Computed values

hybrid DFT (HSE06) run on monoclinic zirconia [P2₁/c], Mg–C complex (Mg_Zr–C_O), charge +1, spin 1/2, on the O site with 3 Zr at a mean 2.09 Å, about C1 symmetry, nucleus: C with 2 O at 1.36 to 1.40 Å, 1 Mg at 2.10 Å and 1 Zr at 2.36 Å, part of the defect and with the most spin (remark: this charge is never the stable one) finished: smallest-magnitude principal component of the carbon-13 HFC tensor = 7.72 MHz, A(¹³C) principal value (second largest in magnitude) = 11.9 MHz, A(¹³C) principal value (largest in magnitude) = 196 MHz, core-polarization correction to the ¹³C Fermi-contact hyperfine coupling = -68.3 MHz
harmonic transition-state theory on r2SCAN+rVV10//rev-vdW-DF2 run on formation of surface-bound Al(CH₃) and acac fragments from Al(acac)(CH₃) adsorbed on the Al/Ru-terminated (110) facet of RuAl, acac: acetylacetonate (remark: the same calculation in rev-vdW-DF2 missed its lab check on barriers; DFT didn't follow the whole path; the slab's lower magnetic state isn't used) finished: log10(k_f/s⁻¹) at 200 °C = 4.9, log10(k_f/s⁻¹) at 300 °C = 6.5, log10(k_f/s⁻¹) at 400 °C = 7.6, log10 of the reverse rate coefficient in s⁻¹ per surface site at 300 °C, for unit coverages of the reacting species = 11.1
ωB97M-V/SMD//B3LYP-D4 with no outer waters run on aqueous [Fe(C₂HO₄)(H₂O)₄]⁺ ion, octahedral, quintet, ligand bound by 2 carboxyl O, protonated at carboxyl O; ligand, in any protonation state: oxalate finished: intrinsic atomic orbital (IAO) charge of the Fe atom = 1.44 e, IAO charge of oxalate = -0.80 e, mean q_IAO per H₂O ligand = 0.09 e, most positive H atomic charge (IAO) = 0.443 e, spin density condensed to the iron atom = 3.79
LAK on r2SCAN geometries run on amorphous In-Zn mixed oxide with a molar In-to-Zn ratio of 1:5, O atom (bonded to 4 Zn at 1.92 to 2.16 Å), melt-quench model no. 3, without defects (remark: such values missed their lab check; a learned potential made the glass) finished: ¹⁷O NMR quadrupolar coupling parameter C_Q = 2.76 MHz
r2SCAN+rVV10//rev-vdW-DF2 run on BCl₂* dissociation to BCl* + Cl* at the (100) surface of rhodium (remark: not checked against measurements) finished: ΔE of reaction with adsorbates at infinite separation = -1.39 eV
HSE06-D3//r2SCAN+rVV10 run on TaCl5 adsorbed on a free monolayer of WSe2, coverage 0.66 per nm², intact (remark: not checked against measurements) finished: adsorption energy (negative if bound) = -0.93 eV
DFT (PBEsol) run on rock-salt AlN co-doped with 4.17 at.% Li and 4.17 at.% P (cation basis), fully relaxed Al₄₄Li₂P₂N₄₈ supercell, one special quasi-random structure (remark: the same calculation in r2SCAN+rVV10 missed its lab check) finished: ΔE vs. wurtzite (B4) = 228.1 meV per formula unit
r2SCAN+rVV10 run on amorphous SiO₂ bearing 2.1 trimethylsiloxy groups and 2.1 OH groups per nm², etch step (*O)3Si(OH) + HF(g) + NH3(g) → (*O)3SiF + H2O(g) + NH3(g) (HF replacing OH, with NH3 as the proton's relay), reacting Si initially has O nearest neighbors at 1.60, 1.61, 1.62 and 1.65 Å and loses its bond to the one at 1.62 Å, 1.45 nm² cell (remark: not checked against measurements; a proton is already shared or passed in the adsorbed state; one patch of a glass that a learned potential made; one site of one small amorphous model) finished: co-adsorption energy of the two reactant molecules (negative if bound) = -1.56 eV
hybrid DFT (HSE06) run on wurtzite AlN [P63mc], O on N's site next to S on N's site, charge +1, spin 1/2, about C1 symmetry, nucleus: Al with 4 N at 1.88 to 1.91 Å, 3.25 Å from the atom with the most spin (remark: this charge is never the stable one; the isotropic part lacks core polarization) finished: a_iso(²⁷Al) = 28.8 MHz, ²⁷Al dipolar hyperfine coupling b (A_∥ = a_iso + 2b) = 1.50 MHz
LAK on r2SCAN geometries run on amorphous In-Ga-Zn-O (In:Ga:Zn = 1:4:1), O atom (neighbours Ga at 1.91 Å (which has 4 O), Zn at 2.06 Å (3 O), Ga at 2.08 Å (5 O), In at 2.16 Å (5 O); 2.48 Å from the defect) at interstitial H (charge -1; as H on metal; nearest metals Zn at 1.6 Å, Ga at 1.8 Å, Ga at 2.4 Å, Ga at 2.8 Å and Ga at 2.9 Å) (remark: such values missed their lab check; a learned potential made the glass; usually not the lowest form at this charge; includes a lasting rearrangement of the glass) finished: ¹⁷O NMR quadrupolar coupling parameter C_Q = -1.67 MHz, electric field gradient asymmetry parameter = 0.20
r2SCAN+rVV10 run on Ge4SeS3 [P-1], Mo on Ge's site, an ordered alloy, on the 2i site with 3 S neighbours at a mean 2.44 Å finished: nearest-neighbour Mo–S distance, charge state +1 = 2.43 Å, displacement of Mo from the lattice site in charge state +1 = 0.76 Å, nearest-neighbour Mo–S distance, charge state 0 = 2.45 Å, displacement of Mo from the lattice site in charge state 0 = 0.82 Å, nearest-neighbour Mo–S distance, charge state -1 = 2.44 Å, displacement of Mo from the lattice site in charge state -1 = 0.88 Å
DFT (r2SCAN) run on theta-alumina [C2/m], H–Si complex (Hᵢ–Si_Al), charge 0, C1 symmetry, local vibrational mode: the 2nd highest of 3 finished: harmonic vibrational wavenumber = 1751 cm⁻¹, harmonic vibrational frequency of the deuterated defect (H → D) = 1260 cm⁻¹
r2SCAN+rVV10 run on Ti_6 supported on bare W₂N(001) with the tetragonal β-Mo₂N structure, most stable cluster geometry obtained, surface reaction not included (remark: this method missed its lab check; the intact adatom is only metastable; a larger cell may hold a lower, longer shape; rests on an intact structure that is metastable against reacting with the surface; the slab's magnetism may be an artefact; the surface is metastable, as it has a lower form) finished: E_b = [n E_adatom/slab − E_cluster/slab − (n − 1) E_slab]/n = 0.48 eV, energy required to detach a single atom from the cluster onto the bare surface as an isolated adatom = 0.78 eV
rev-vdW-DF2 run on β-Si3N4(10-10) with 4.5 NH2 and 4.5 NH per nm², band of the Si-C stretch of CH3 bonded to Si (mixed with the rock of CH3 bonded to Si; 3 modes per cell) at the reacting site after the step N-H* + SiMe3(NMe2) → N-SiMe3* + HNMe2, 1.3 nm² cell (remark: such values missed their lab check in r2SCAN+rVV10; the product may have lower forms) finished: intensity-weighted mean harmonic frequency = 666 cm⁻¹
LAK on r2SCAN geometries run on amorphous Ga2O3, O atom (bonded to 3 Ga; to 4 Ga without the defect; 2.88 Å from the defect) at interstitial H (charge -1; as H on metal; nearest metals Ga at 1.5 Å, Ga at 2.5 Å, Ga at 2.8 Å, Ga at 3.2 Å and Ga at 3.4 Å) (remark: such values missed their lab check; a learned potential made the glass; usually not the lowest form at this charge) finished: ¹⁷O NMR quadrupolar coupling parameter C_Q = 4.56 MHz
B3LYP-D4/C-PCM run on second intermediate in the aqueous cleavage of the Si-O bond of SiF3-OZr(OH)3 (a cluster model of a silicate of Zr) by F⁻, 3 further explicit waters, etchant at 1 mol/L, associative path; at this point: adduct finished: length of the Si–O bond to the leaving group = 1.668 Å